Simulation summary

| formula | space group | case | lab value | theory | remark | result |
|---|---|---|---|---|---|---|
| pyrite-type MnTe2 | No. 205 | - | ordered moment 5 μB (cubic, for Mn, 4.2 K) | rev-vdW-DF2 | - | density of states within about 0.4 eV of the Fermi level 0.896 states/eV per atom; largest spin moment on one atom 1.229 μB; energy relative to the R-3m structure 97.23 meV/atom |
| Ir-Ga compound Ir2Ga5 | No. 15 | - | - | HSE03 | - | density of states within about 0.4 eV of the Fermi level 0.147 states/eV per atom |
| lead niobium hafnium oxide Pb3Nb2HfO9 | No. 164 | - | - | GAM | - | density of states within about 0.4 eV of the Fermi level 0.358 states/eV per atom |
| Mn-Pd-Al compound Mn2Pd3Al | No. 99 | opposite spins on successive (110) layers | - | MS-PBEl | - | density of states within about 0.4 eV of the Fermi level 0.521 states/eV per atom; largest spin moment on one atom 4.080 μB |
| Sc3RuCoAl3Ga | No. 6 | Pm site ordering, fraction of unlike pairs = 67% | - | DFT (r2SCAN) | - | density of states within about 0.4 eV of the Fermi level 0.526 states/eV per atom; energy relative to the P-6 order 27.54 meV/atom |
| WNbSeTe3 | No. 156 | - | - | hybrid DFT (HSE06) | - | density of states within about 0.4 eV of the Fermi level 0.359 states/eV per atom |
| Co8Fe4AlSi3 | Pm-3m | -3% biaxial strain in the (001) plane | - | DFT (PBEsol) | - | density of states within about 0.4 eV of the Fermi level 0.844 states/eV per atom; spin polarisation near the Fermi level -49.71 %; largest spin moment on one atom 2.657 μB; energy relative to the unstrained cell 10.70 meV/atom; mean in-plane stress, positive in tension -3.749 GPa |
| Mg2TaO3 | Immm | on the lattice of Mg2VO3 | - | DFT (r2SCAN) | doubtful: a missing or small moment may come from starting with too little spin, or none | density of states within about 0.4 eV of the Fermi level 0.297 states/eV per atom |
| Hf4NbS8Te2 | P3m1 | - | - | rVV10 | - | density of states within about 0.4 eV of the Fermi level 0.317 states/eV per atom |
| Ba2SrAg3In9 | Fmm2 | - | - | r2SCAN+D3(BJ) | - | density of states within about 0.4 eV of the Fermi level 0.411 states/eV per atom |
| Sr3V2Se7 | I4/mmm | - | - | BEEF-vdW | - | density of states within about 0.4 eV of the Fermi level 0.597 states/eV per atom; spin polarisation near the Fermi level 68.57 %; largest spin moment on one atom 1.241 μB |
| In5Ga3Sb8 | C2/m | - | - | DFT (LDA) | - | density of states within about 0.4 eV of the Fermi level 0.586 states/eV per atom |
| barium nickel silicide BaNiSi | No. 198 | lattice fixed to that of BaPdSi | - | DFT (LDA) | - | density of states within about 0.4 eV of the Fermi level 0.432 states/eV per atom |
| D024 ZrPd3 | - | - | - | DFT (LDA) | - | density of states within about 0.4 eV of the Fermi level 0.193 states/eV per atom |
| copper cadmium germanide Cu9Cd2Ge | No. 123 | - | - | DFT (PBEsol) | - | density of states within about 0.4 eV of the Fermi level 0.273 states/eV per atom |
| scandium copper antimonide ScCu4Sb2 | No. 136 | - | - | DFT (r2SCAN) | - | density of states within about 0.4 eV of the Fermi level 0.351 states/eV per atom |